{"formula": "Sr2TiNbO6", "sg": "No. 87", "xc": "PBE", "remark": "doubtful: it includes the strain energy of another functional's geometry", "E_form [eV/atom]": -3.0}
{"formula": "ordered Ta0.6Nb0.4", "sg": "No. 12", "case": "Pb incorporated on the Ta sublattice (site 2 of 2), 1 in 15", "xc": "LDA", "ΔE_sub [eV]": 0.4}
{"formula": "RbPb2PBr2", "sg": "No. 187", "case": "Se incorporated on the Br sublattice, 25% Se", "xc": "rSCAN", "calculated largest gap near E_F [eV]": 0.344, "calculated energy gap between occupied and unoccupied states [eV]": 0.000}
{"formula": "ordered In0.6Ga0.4As", "sg": "No. 8", "case": "(010) slab, 8.5 Å film", "xc": "PBE", "average nearest-neighbor distance [angstrom]": 2.537, "film thickness measured between the outermost atomic centers [angstrom]": 7.053, "shortest interatomic distance [angstrom]": 2.463}
{"formula": "YCo2Ge2", "sg": "I4/mmm", "case": "Ni substituting for Co, 1 in 10", "xc": "PBEsol", "a-axis length [angstrom]": 3.912, "lattice constant c [angstrom]": 9.994, "mean dopant-site bond length (CN = 4) [angstrom]": 2.323, "ΔV_atom/V_atom [%]": 0.282}
{"formula": "MgFeB4", "sg": "No. 191", "case": "(11-20) slab, 9.0 Å film", "xc": "PBE", "WF [eV]": 4.2}
{"formula": "Hf4C3N", "sg": "No. 166", "case": "B incorporated on the C sublattice (site 2 of 2), 1 in 12", "xc": "PBEsol", "mean density of states in a window of roughly ±0.4 eV centred on E_F [states/eV per atom]": 0.149}
{"formula": "YNbO4", "sg": "No. 4", "xc": "HSE06@PBE", "calculated band gap [eV]": 4.8, "measured": "YNbO4 (C2/c): band gap = 4.1 eV"}
{"formula": "Sc2GaN3", "sg": "No. 71", "case": "S incorporated on the N sublattice (site 1 of 2), 1 in 15", "xc": "mBJ", "calculated largest gap near E_F [eV]": 1.901, "calculated energy gap between occupied and unoccupied states [eV]": 0.000}
{"formula": "Se", "sg": "No. 55", "xc": "PBE+D3(BJ)", "mean density of states in a window of roughly ±0.4 eV centred on E_F [states/eV per atom]": 0.471}
{"formula": "PbBi", "sg": "No. 225", "case": "(001) slab, 12.8 Å film", "xc": "RPBE", "remark": "doubtful", "mean density of states in a window of roughly ±0.2 eV centred on E_F [states/eV per atom]": 0.578}
{"formula": "RuCuAl2", "sg": "No. 67", "case": "(110) slab, 8.7 Å film", "xc": "LDA", "WF [eV]": 4.9}